transition-state theory on rev-vdW-DF2//r²SCAN+rVV10 (no better than guessing on published processes) predicts that the initial uptake of HfCl4 after the inhibitor 1,2,4-triazole (100 Pa; a layer with a one-molecule gap in each cell wherever it stays) on bare W(110) vs. amorphous Si3N4 (4.3 nm⁻² NH2, 4.3 nm⁻² NH) (gas-phase precursor at a pressure of 10 Pa) (remark: this method missed its lab check on sticking probabilities; first steps on ideal surfaces, not a film's selectivity; one patch of a glass that a learned potential made; the slab has a lower form; this approach missed its lab check on selectivity; uptake on Si3N4 may be too high; uptake on W(110) may be too high) has a base-10 logarithm of the uptake rate on W(110) relative to Si3N4 at 150 °C of 0.0, a base-10 logarithm of the uptake rate on W(110) relative to Si3N4 at 250 °C of 0.0 and a base-10 logarithm of the uptake rate on W(110) relative to Si3N4 at 350 °C of 0.0.